- Nb2ZnC in P6_3/mmc, ε_biax = +1% in the (10-10) plane: r2SCAN+rVV10 density of states within about 0.2 eV of the Fermi level 0.324 states/eV per atom, energy relative to the unstrained cell 2.413 meV/atom, mean in-plane stress, positive in tension 2.889 GPa
- TaRu3In2 in P4/mmm: HISS density of states within about 0.2 eV of the Fermi level 0.238 states/eV per atom
- ordered Ga0.75Al0.25Sb in P-43m: r2SCAN meta-GGA (remark: without LO-TO splitting) highest zone-center phonon frequency 317 cm-1
- Cs2KNb3O9 in P3m1: LAK theoretical band gap 3.4 eV
- D022 NbNi3: HSE06 hybrid DFT (remark: without LO-TO splitting) highest zone-center phonon frequency 252 cm-1
- InGaAsSb in Pmm2, under uniaxial strain of -4.5% in the [100] direction: MACE-MPA-0+D3(BJ) (machine-learned potential) energy relative to the unstrained cell 9.354 meV/atom, uniaxial stress, positive in tension -2.327 GPa
- In3AlSb3As in Cm: SCAN (remark: doubtful: it includes the strain energy of another functional's geometry) formation energy -0.2 eV/atom
- NbTiMoS6 in P3m1: r2SCAN+D3(BJ) volume 19 Å³/atom
- WPtAl2 in P4/mmm: RPA@r2SCAN (remark: doubtful: it includes the strain energy of another functional's geometry) formation energy -0.4 eV/atom
- Ga5AlP2As4 in R3, under uniaxial strain of +3.6% in the [1-100] direction: GGA-PBEsol volume 22 Å³/atom
- cadmium tin nitride in I-42d: HSE06 hybrid DFT formation energy 0.3 eV/atom
- SrMgAl4 in P6/mmm: r2SCAN+SOC density of states within about 0.2 eV of the Fermi level 0.471 states/eV per atom
- CaBePH in P3m1: AFQMC cohesive energy 3.666 eV/atom
- PbGa2S2Se2 in Cccm: r2SCAN+rVV10 volume 25 Å³/atom
- ordered HfTe0.5Se1.5 in Cm: MS1 (remark: doubtful: it includes the strain energy of another functional's geometry) formation energy -1.2 eV/atom
- Nb2V2CN3 in P2/m: GGA-PBEsol elastic Debye temperature 790.1 K